| compound | symmetry | system | method | mean atomic volume [Å^3/atom] |
|---|---|---|---|---|
| WSnO5 | P21/c, #14 | - | r2SCAN+rVV10 | 12 |
| Au7Fe2Nb | P4/nmm, #129 | - | r2SCAN meta-GGA | 16 |
| Sn3GaS7 | P-1, #2 | no spin | r2SCAN+rVV10 | 23 |
| MoSnHfTe6 | C2/m, #12 | - | r2SCAN+rVV10 | 30 |
| Cd6TeSe5 | Pmm2, #25 | - | r2SCAN+rVV10 | 29 |
| Sn3MoAs6 | Cmmm, #65 | - | r2SCAN+rVV10 | 22 |
| V3MoAl2C2 | P63/mmc | - | r2SCAN meta-GGA | 12 |
| Fe3Lu2Si4 | Cmcm, #63 | - | r2SCAN meta-GGA | 15 |